PET-MAD-S 1.6 (machine-learned potential) predicts that Ir3 Pa1 (Pm-3m, No. 221) has a lowest optical phonon at the zone centre (negative if imaginary) of 112.2 cm⁻¹.
RPBE gives Ba2Zr6BCl17 (I4/m) (at 1.5 GPa) a calculated smallest direct gap of 1.163 eV.
r²SCAN gives Si8 Ti2 V1 Zr1 (Amm2, No. 38) a density of states within about 0.4 eV of the Fermi level of 0.348 states/eV per atom.
PBE+D3(BJ) gives ZrSn3Se8 (P-3m1) (+3% uniaxial strain along [1-100]) a mean transverse strain of -1.007 %.